Simulation summary

With LDA, we obtain for a sheet of Ga2SeS a formation energy of -0.6 eV atom⁻¹.
Calculations on tetragonal Sr2CuO2Te (space group #123) with GGA-PBE yield a formation energy of -1.8 eV atom⁻¹.
Calculations on orthorhombic YHfC4 (space group #47) with GGA-PBEsol yield a formation energy of 0.2 eV atom⁻¹.
Calculations on monoclinic KTlPb2I6 (space group #12) (2 + 2 superlattice) with GGA-PBEsol yield a formation energy of -1.0 eV atom⁻¹.
Calculations on trigonal GaAlBiSb (space group #156) (3 + 3 superlattice) with PET-OMat-S (machine-learned potential) yield a formation energy of 0.0 eV atom⁻¹.